Simulation summary

DFT (PBEsol) run on Rb2TeSOF4 (Cm, monoclinic) finished: bulk modulus B0 = 18 GPa